Calculated properties

GGA-PBE run on Ag2TaTi (No. 187), using the TiTaCu2 cell parameters (remark: doubtful) finished: average band velocity magnitude at E_F = 2.776 10⁵ m/s
r²SCAN run on Ag (Fm-3m) finished: average band velocity magnitude at E_F = 14.69 10⁵ m/s, G_VRH = 30.05 GPa, VRH-averaged elastic modulus E = 82.21 GPa, elastic tensor component C11 = 125.1 GPa, elastic tensor component C12 = 93.27 GPa, elastic tensor component C44 = 45.91 GPa [experimental value: shear modulus 29 GPa (polycrystal, cast block, average over directions, torsion), Young's modulus 75.8 GPa (298 K), C11 122 GPa (cubic, single crystal, 298 K, adiabatic), C12 93.4 GPa (A1, single crystal, 298 K, adiabatic), C44 46.12 GPa (fcc, single crystal, 300 K)]
GGA-PBE run on ω-titanium, pressure: 6 GPa finished: average band velocity magnitude at E_F = 2.500 10⁵ m/s
AM05 run on MoTaTi (No. 156), using the TaWMo cell parameters (remark: doubtful) finished: average band velocity magnitude at E_F = 3.188 10⁵ m/s
r²SCAN run on CsCl-type LiAg (Pm-3m) (remark: doubtful) finished: average band velocity magnitude at E_F = 9.470 10⁵ m/s
GGA-PBEsol run on α-Zr (P63/mmc), -1.2% uniaxial strain along [11-20] (remark: doubtful) finished: average band velocity magnitude at E_F = 2.961 10⁵ m/s
GGA-PBE run on AuCu3-type In3Sc (remark: doubtful) finished: average band velocity magnitude at E_F = 6.183 10⁵ m/s
GGA-PBEsol run on ordered Ta0.5Nb0.5N (No. 123), using the TaNbC2 cell parameters (remark: doubtful) finished: average band velocity magnitude at E_F = 8.107 10⁵ m/s
GGA-PBE run on Ti2CuAl (P4/mmm) (remark: doubtful) finished: average band velocity magnitude at E_F = 2.454 10⁵ m/s
GGA-PBEsol run on BaGe (Cmcm), on the lattice of BaSi (remark: doubtful) finished: average band velocity magnitude at E_F = 3.063 10⁵ m/s
WC run on hcp magnesium (No. 194), pressure: 2 GPa finished: average band velocity magnitude at E_F = 10.28 10⁵ m/s
GGA-PBEsol run on L11 CuPt, biaxially strained by +3% in the (0001) plane, cell otherwise fixed finished: average band velocity magnitude at E_F = 6.600 10⁵ m/s, direction-averaged Drude plasma frequency = 6.520 eV, ω_p (basal plane) = 7.323 eV, c-axis Drude plasma frequency = 4.504 eV, direction-averaged resistivity scaling figure of merit (ρ_0λ) = 8.758 10⁻¹⁶ Ω m², product of resistivity and electron mean free path in the ab plane = 6.983 10⁻¹⁶ Ω m²
GGA-PBEsol run on L12 Pd3Ti, using the TiZn3 cell parameters finished: average band velocity magnitude at E_F = 2.561 10⁵ m/s
vdW-DF2 run on L12 AuCu3, pressure: 12 GPa (remark: doubtful) finished: average band velocity magnitude at E_F = 9.081 10⁵ m/s
r²SCAN run on NiZn3 (No. 123), using the NiCu3 cell parameters (remark: doubtful) finished: average band velocity magnitude at E_F = 6.938 10⁵ m/s
GGA-PBE run on LiGa (Fd-3m), -1% biaxial strain in the (001) plane finished: average band velocity magnitude at E_F = 6.260 10⁵ m/s, energy difference ΔE with respect to the unstrained lattice = 0.351 meV per atom, average in-plane normal stress (+ tensile, − compressive) = -0.491 GPa
r²SCAN run on beta1-trinickel silicide, pressure: 3 GPa finished: average band velocity magnitude at E_F = 1.729 10⁵ m/s, direction-averaged Drude plasma frequency = 1.992 eV, direction-averaged resistivity scaling figure of merit (ρ_0λ) = 22.53 10⁻¹⁶ Ω m²
GGA-PBEsol run on zirconium monosulfide (ZrS) (No. 129), [100], [001] shear strain component = +2.25% (remark: doubtful) finished: average band velocity magnitude at E_F = 5.053 10⁵ m/s
LDA run on Fe2InV (No. 225) finished: average band velocity magnitude at E_F = 1.622 10⁵ m/s
r²SCAN run on B11 AgTi (No. 129), biaxially strained by +3% in the (001) plane, cell otherwise fixed (remark: doubtful) finished: average band velocity magnitude at E_F = 3.032 10⁵ m/s, energy difference ΔE with respect to the unstrained lattice = 22.74 meV per atom
GGA-PBE run on RuCu2Al (F-43m) finished: average band velocity magnitude at E_F = 4.874 10⁵ m/s
GGA-PBEsol run on RhNiTi2 (P4/mmm), on the lattice of RhNiAl2 (remark: doubtful) finished: average band velocity magnitude at E_F = 3.022 10⁵ m/s
AM05 run on hcp Y (P63/mmc) (remark: doubtful) finished: average band velocity magnitude at E_F = 2.647 10⁵ m/s
r²SCAN run on scandium trialuminide (ScAl3) (No. 221), using the RhAl3 cell parameters (remark: doubtful) finished: average band velocity magnitude at E_F = 9.167 10⁵ m/s